Calculated properties

With transition-state theory on r2SCAN+rVV10, we obtain for dicobalt hexacarbonyl tert-butylacetylene adsorbed on a full inhibitor layer of aniline (bound by aniline → C6H6N* + ½ H2; 5.4 per nm²) on clean Cu(111) (simulation cell cross-section 1.48 nm²) (remark: not checked against measurements; with estimated vibrations) a log10 of the rate constant of molecular desorption in s⁻¹ (150 °C) of 12.2.